{"compound": "polar orthorhombic (Pca21) ZrO2 with Sc on 6.25% of the cation sites and compensating vacancies on 1.56% of the O sites", "system": "(111) film at 0% biaxial strain, one quasi-random Zr30Sc2O63 cell, uniform polarization reversal through the tetragonal structure", "method": "r²SCAN+rVV10", "anion switching displacement relative to the cations (mean) [Å]": 0.540, "effective anion charge averaged over the switching path [e]": -1.97}